Simulation summary

Q: What does r²SCAN give for Mn4 O5 (space group P2/c)?
A: The site magnetic moment (max.) is 3.90 μ_B, the saturation magnetic polarisation Js is 0.00 T and the ferromagnetic stabilization energy relative to the lowest competing magnetic order is -98 meV per magnetic atom.